Calculated properties

Sr-Co-Al compound SrCo2Al9 [P6/mmm], Pt substituting for Co, 1 in 4 by optB88-vdW -> average DOS within approximately ±0.4 eV of the Fermi level 0.220 states/eV per atom
MgCd2Hg2S5 (magnesium cadmium mercury sulfide) [Imm2], neutral Cd monovacancy (site 2 of 2), 30-atom cell by PBEsol (remark: doubtful) -> total spin moment m_s of the cell 0.414 Bohr magnetons, largest atomic spin magnetic moment 0.064 Bohr magnetons